DFT results

When CsHBr2 in #140 (shear strain of +0.75% between the [110] and [001] directions) is calculated with GGA-PBEsol (remark: doubtful), the directionally averaged hole effective mass (harmonic mean) is 1.099 m_0.

When ZnSc2HfO6 in #187 is calculated with DFT-LDA (remark: doubtful: the gap is so narrow that the bands may be crossed or inverted), the theoretical bandgap is 0.1 eV.